{"formula": "Hf3Cu4Si4 (hafnium copper silicide)", "sg": "C2/m, monoclinic", "case": "Ga atom occupying a Si lattice site (Ga_Si) (3-fold site), sublattice concentration 1/12", "xc": "r2SCAN+D3(BJ)+SOC", "remark": "doubtful: it includes the strain energy of another functional's geometry", "substitution energy E_sub [eV]": 0.30}
{"formula": "K4Au7Ge2 (potassium gold germanide)", "sg": "R-3m, rhombohedral", "case": "Si atom occupying a Ge lattice site (Si_Ge), sublattice concentration 1/4", "xc": "PET-OMat-S (machine-learned potential)", "substitution energy E_sub [eV]": -0.08}
{"formula": "Mg3BN3", "sg": "P63/mmc", "case": "Er substituting for Mg (4-fold site), 1 in 24", "xc": "DFT (PBEsol)", "remark": "doubtful", "total spin magnetic moment of the cell [μ_B]": 2.444, "highest spin moment of any atom [μ_B]": 2.426}
{"formula": "Ca2RhGeSn", "sg": "C2/m, monoclinic", "case": "(010)-oriented surface, t_film = 6.6 Å", "xc": "HSE06 hybrid DFT", "computed energy gap [eV]": 0.00}
{"formula": "CsCuS (cesium copper sulfide)", "sg": "Cmcm, orthorhombic", "case": "neutral S-on-Cu antisite defect (S_Cu), 36-atom simulation cell, with respect to the elemental phases", "xc": "r2SCAN+D4", "remark": "doubtful", "E_form [eV]": 0.55}
{"formula": "SnZnTe2 (tin zinc telluride)", "case": "neutral vacant Te site (Va_Te) (next to 3 Sn) in a sheet, supercell size: 36 atoms", "xc": "DFT (PBEsol)", "remark": "doubtful", "EA [eV]": 4.90}
{"formula": "GaAl5 intermetallic", "sg": "P-6m2, hexagonal", "case": "In atom occupying a Ga lattice site (In_Ga), sublattice concentration 1/4", "xc": "DFT (PBEsol)", "substitution energy E_sub [eV]": 0.50}
{"formula": "La4Y4Sc intermetallic", "sg": "I4/mmm, tetragonal", "case": "(101)-oriented surface, t_film = 9.1 Å", "xc": "PBEsol+SOC", "density of states within about 0.2 eV of the Fermi energy [states/eV per atom]": 2.052}
{"formula": "NbMoO4 (niobium molybdenum oxide)", "sg": "I-4m2, tetragonal", "case": "(100)-oriented surface, t_film = 6.0 Å", "xc": "r2SCAN meta-GGA", "density of states within about 0.2 eV of the Fermi energy [states/eV per atom]": 0.469}
{"formula": "K5PtAuO2 (potassium platinum gold oxide)", "sg": "P4/mmm, tetragonal", "xc": "MACE-MPA-0 (machine-learned potential)", "enthalpy of formation [eV/atom]": -0.84}
{"formula": "InAl2Ga2P3As2", "sg": "Cm, monoclinic", "xc": "HSE06 hybrid DFT", "computed energy gap [eV]": 2.20}
{"formula": "Hf2ZrS2Se4", "sg": "C2/m, monoclinic", "case": "atomically thin sheet, 1-layer", "xc": "rVV10", "cleavage energy Ecl [J m-2]": 0.37}
{"formula": "YScIrZn intermetallic", "case": "(110)-oriented slab, thickness: approx. 10 Å", "xc": "HSE06 hybrid DFT", "computed energy gap [eV]": 0.00}
{"formula": "CoTeMoO6", "case": "atomically thin sheet", "xc": "r2SCAN meta-GGA", "highest spin moment of any atom [μ_B]": 2.650}
{"formula": "Y6Ru5Ag intermetallic", "sg": "Immm, orthorhombic", "case": "(001)-oriented surface, t_film = 21.5 Å", "xc": "HSE06 hybrid DFT", "work function φ [eV]": 3.54}
{"formula": "Ca5Mg4Y intermetallic", "sg": "P4/mmm, tetragonal", "case": "(110)-oriented surface, t_film = 5.5 Å", "xc": "HSE06 hybrid DFT", "remark": "doubtful: it includes the strain energy of another functional's geometry", "surface energy γ [J m-2]": 0.52}
{"formula": "L10 VIr", "sg": "P4/mmm", "case": "(101) surface, 13.1 Å film", "xc": "MS-PBEl", "remark": "doubtful: it includes the strain energy of another functional's geometry", "surface energy γ [J m-2]": 2.51}
{"formula": "Hf3InN", "sg": "Cmcm", "case": "Pb substituting for In, 1 in 6", "xc": "PET-OMAD-S (machine-learned potential)", "substitution energy E_sub [eV]": 0.36}
{"formula": "MoSiC2", "sg": "R3m, rhombohedral", "xc": "DFT (PBEsol)", "bulk elastic modulus [GPa]": 224}
{"formula": "Sc3Pd2Ni intermetallic", "sg": "P4/mmm, tetragonal", "case": "neutral vacant Ni site (Va_Ni), supercell size: 24 atoms", "xc": "DFT (PBEsol)", "density of states within about 0.4 eV of the Fermi energy [states/eV per atom]": 0.743}
{"formula": "Co3PtPd2", "sg": "C2/m", "case": "(100) surface, 16.4 Å film", "xc": "HSE06 hybrid DFT", "density of states within about 0.2 eV of the Fermi energy [states/eV per atom]": 0.338, "spin polarisation near the Fermi level [%]": -25.14, "highest spin moment of any atom [μ_B]": 2.398}
{"formula": "NiCuAl4 intermetallic", "sg": "P-3m1, trigonal", "xc": "DFT (PBEsol)", "remark": "without LO-TO splitting", "highest-frequency Γ mode without LO–TO splitting [cm⁻¹]": 357}
{"formula": "YTa7Se4", "sg": "Imm2", "case": "far pair", "xc": "r2SCAN meta-GGA", "remark": "doubtful: it includes the strain energy of another functional's geometry", "E_int of the pair (< 0 for attraction) [eV]": -2.973}
{"formula": "Pt3Pd2 intermetallic", "sg": "I4/mmm, tetragonal", "case": "(110)-oriented surface, t_film = 7.8 Å", "xc": "rev-vdW-DF2", "work function φ [eV]": 5.63}
{"formula": "Pd14AuBi intermetallic", "sg": "P4/mmm, tetragonal", "xc": "r2SCAN meta-GGA", "cell parameter a [Å]": 5.614, "cell parameter along the c axis [Å]": 7.912}
{"formula": "AuCu2I2Br2", "sg": "Cmm2", "xc": "MS-PBEl", "density of states within about 0.4 eV of the Fermi energy [states/eV per atom]": 0.788}
{"formula": "CoNi intermetallic", "sg": "R-3m, rhombohedral", "case": "(0001)-oriented surface, t_film = 8.0 Å", "xc": "r2SCAN+rVV10", "density of states within about 0.2 eV of the Fermi energy [states/eV per atom]": 1.051, "spin polarisation near the Fermi level [%]": -74.02, "highest spin moment of any atom [μ_B]": 1.915}
{"formula": "Cs2CaCdI6 (cesium calcium cadmium iodide)", "case": "(10-10)-oriented slab, thickness of about 7 Å, with substitution of the outermost I by Br", "xc": "HISS", "computed energy gap [eV]": 4.27}
{"formula": "Ti2V2AlN3", "sg": "P63/mmc", "case": "S substituting for N (next to 6 Ti), 5.56% S", "xc": "PBEsol+DMFT", "largest long-lived d-shell local moment in the paramagnetic state [μ_B]": 0.495, "largest unscreened (instantaneous) d-shell local moment [μ_B]": 1.919}
{"formula": "Cr3Fe", "sg": "R-3m", "xc": "HSE06 hybrid DFT", "total magnetic moment per atom [μB per atom]": 0.63}
{"formula": "Ba2Pt3ZnSi4 (barium platinum zinc silicide)", "sg": "P-4m2, tetragonal", "case": "neutral interstitial Si (Si_i), supercell size: 30 atoms", "xc": "DFT-LDA", "density of states within about 0.4 eV of the Fermi energy [states/eV per atom]": 0.420}
{"formula": "CsLiFeS2 (cesium lithium iron sulfide)", "sg": "Cmme, orthorhombic", "xc": "r2SCAN meta-GGA", "cell parameter a [Å]": 5.654, "unit cell dimension b [Å]": 14.12, "cell parameter along the c axis [Å]": 5.855}